Simulation summary

When a neutral Si vacancy in Sc2Zn3Si [Fmmm, no. 69] (36-atom simulation cell) is calculated with r2SCAN+D3(BJ)-ATM, the electronic density of states near the Fermi level (within about 0.4 eV) is 0.534 states/eV per atom. When ZrRu17 [C2/m, no. 12] (near configuration) is calculated with DFT-HSE06, the electronic density of states near the Fermi level (within about 0.4 eV) is 0.672 states/eV per atom. We ran optB88-vdW on ordered PtSe1.5Te0.5 [P2/m, no. 10] and found that its electronic density of states near the Fermi level (within about 0.4 eV) is 0.305 states/eV per atom. We ran DFT-HSE06 on Ni5GaAs [P4/mmm] and found that its electronic density of states near the Fermi level (within about 0.4 eV) is 0.154 states/eV per atom. When substitutional As on the Ge site (next to 3 Ge and 1 Sn) in ordered Sn0.6Ge0.4 [Cm, no. 8] (sublattice concentration 1/12) is calculated with r2SCAN+SOC, the electronic density of states near the Fermi level (within about 0.4 eV) is 0.117 states/eV per atom. We ran HISS on Sb substituting for Sn (site 1 of 2) in CdSn3Te4 [P4/mmm] (1 in 12) (remark: doubtful) and found that its electronic density of states near the Fermi level (within about 0.4 eV) is 0.170 states/eV per atom. When a neutral Mo vacancy in Chevrel-phase YMo6Se8 (30-atom simulation cell) is calculated with DFT-HSE06 (remark: doubtful: the average over energy may be far from the value at the Fermi level itself, and can even change the other way), the electronic density of states near the Fermi level (within about 0.4 eV) is 0.189 states/eV per atom. We ran DFT (LDA) on Pb substituting for Ge in Heusler FeCo2Ge [Fm-3m] (25% Pb) and found that its electronic density of states near the Fermi level (within about 0.4 eV) is 1.171 states/eV per atom, its spin polarization ratio near the Fermi energy is -65.56 %, its total spin moment per cell is 21.15 Bohr magnetons and its highest spin magnetic moment among all atomic sites is 2.753 Bohr magnetons. When substitutional Be on the Ir site in D019 MoIr3 (sublattice concentration 1/18) is calculated with r2SCAN+SOC, the electronic density of states near the Fermi level (within about 0.4 eV) is 0.611 states/eV per atom. We ran DFT-PBEsol on a neutral Ta vacancy in Ta2CoAl3 [R-3m, no. 166] (24-atom simulation cell) and found that its electronic density of states near the Fermi level (within about 0.4 eV) is 0.760 states/eV per atom. When substitutional Ga on the Si site (site 2 of 5) in ordered SnSi2.5Ge0.5C3 [Cm, no. 8] (20% Ga substitution) is calculated with DFT (LDA), the electronic density of states near the Fermi level (within about 0.4 eV) is 0.160 states/eV per atom. When substitutional In on the Ga site in HfCuGaAl [Pmmm, no. 47] (sublattice concentration 1/8) is calculated with DFT-r2SCAN, the electronic density of states near the Fermi level (within about 0.4 eV) is 0.336 states/eV per atom. When Bi substituting for Si (site 6 of 7) in Si7C3Ge4 [P1] (1 in 14) is calculated with r2SCAN+SOC, the electronic density of states near the Fermi level (within about 0.4 eV) is 0.100 states/eV per atom. When a neutral Al-on-Mn antisite defect in MnFe2Al [F-43m, no. 216] (32-atom simulation cell) is calculated with DFT-r2SCAN, the electronic density of states near the Fermi level (within about 0.4 eV) is 0.919 states/eV per atom and the spin polarization ratio near the Fermi energy is -3.66 %. We ran DFT-PBEsol on a neutral N vacancy (site 2 of 3) in Ta4WC2N3 [Cm] (30-atom cell) and found that its electronic density of states near the Fermi level (within about 0.4 eV) is 0.311 states/eV per atom. When substitutional Re on the W site (site 1 of 3) in Ta3W3Mo [Cm, no. 8] (sublattice concentration 1/12) is calculated with SG4, the electronic density of states near the Fermi level (within about 0.4 eV) is 0.603 states/eV per atom. We ran DFT (LDA) on Zr5Ge3 [Fmmm] and found that its electronic density of states near the Fermi level (within about 0.4 eV) is 0.934 states/eV per atom. We ran DFT-HSE06 on a neutral Rh vacancy in MgRhPdGa [F-43m] (32-atom cell) and found that its electronic density of states near the Fermi level (within about 0.4 eV) is 0.298 states/eV per atom. We ran DFT-r2SCAN on Hf3TiPt6 [Amm2] and found that its electronic density of states near the Fermi level (within about 0.4 eV) is 0.481 states/eV per atom and its ΔE_mix vs. I4/mmm Hf2Pt3 and I4/mmm Ti2Pt3 is 7.108 meV/atom. We ran DFT-r2SCAN on Pd7Cu4In [P-1, no. 2] and found that its electronic density of states near the Fermi level (within about 0.4 eV) is 0.523 states/eV per atom. We ran OFR2 on La3Rh9B2Sb [P-3m1, no. 164] and found that its electronic density of states near the Fermi level (within about 0.4 eV) is 0.696 states/eV per atom. When MoCo5 [R-3c, no. 167] is calculated with DFT-PBEsol, the electronic density of states near the Fermi level (within about 0.4 eV) is 1.321 states/eV per atom, the spin polarization ratio near the Fermi energy is -23.88 % and the highest spin magnetic moment among all atomic sites is 1.057 Bohr magnetons. When a neutral Sn vacancy (8-fold site) in Co5Ga3Sn2 [P21/m, no. 11] (40-atom simulation cell) is calculated with DFT-r2SCAN (remark: doubtful: the cells may be in different spin or electronic states, so their differences needn't come from the stated change), the electronic density of states near the Fermi level (within about 0.4 eV) is 0.643 states/eV per atom and the total spin moment per cell is 21.19 Bohr magnetons. We ran HISS+SOC on HfZrBi [Pnma, no. 62] and found that its electronic density of states near the Fermi level (within about 0.4 eV) is 0.537 states/eV per atom.